{"compound": "ZnS", "space_group": "P3m1", "expt.": "ZnS (phase not stated): electronic permittivity = 5.13 (square of refractive index), refractive index = 2.4 (Ag-activated); ZnS (wurtzite, P63mc): size of the birefringence = 0.004 (single crystal, at 1400 nm)", "method": "HSE06", "electronic permittivity": 5.12, "refractive index": 2.26, "birefringence": 0.011, "reflectance below the gap": 0.150, "electronic polarisability [Å³ per formula unit]": 5.41}
{"compound": "MnInAlTe4", "space_group": "I-4", "method": "HSE06", "electronic permittivity": 7.17, "refractive index": 2.68, "birefringence": 0.020, "reflectance below the gap": 0.208, "electronic polarisability [Å³ per formula unit]": 37.3}
{"compound": "CaMg14CrO16", "space_group": "Pmmm", "method": "r2SCAN+U and HSE06", "electronic permittivity": 3.16, "ionic permittivity": 8.12, "refractive index": 1.78, "birefringence": 0.018, "reflectance below the gap": 0.078, "electronic polarisability [Å³ per formula unit]": 31.1}
{"compound": "La2Bi4O9", "space_group": "P-3c1", "method": "HSE06", "electronic permittivity": 5.17, "refractive index": 2.27, "birefringence": 0.037, "reflectance below the gap": 0.151, "electronic polarisability [Å³ per formula unit]": 34.9}
{"compound": "CsDyS2", "space_group": "R-3m", "method": "HSE06", "electronic permittivity": 4.52, "refractive index": 2.13, "birefringence": 0.112, "reflectance below the gap": 0.130, "electronic polarisability [Å³ per formula unit]": 14.7}
{"compound": "Tl2Co(H2P2O7)2·2H2O", "space_group": "P-1", "method": "HSE06", "electronic permittivity": 2.59, "refractive index": 1.61, "birefringence": 0.036, "reflectance below the gap": 0.054, "electronic polarisability [Å³ per formula unit]": 30.7}
{"compound": "Fe-langasite Sr3Fe3SbSi2O14", "method": "r2SCAN+U and HSE06", "electronic permittivity": 3.33, "refractive index": 1.82, "birefringence": 0.043, "reflectance below the gap": 0.085, "electronic polarisability [Å³ per formula unit]": 32.4, "highest polar longitudinal frequency [cm-1]": 1016}
{"compound": "BaGeTeO6", "space_group": "P-6c2", "method": "r2SCAN", "electronic permittivity": 3.26, "ionic permittivity": 5.78, "refractive index": 1.80, "birefringence": 0.109, "reflectance below the gap": 0.082, "electronic polarisability [Å³ per formula unit]": 13.5}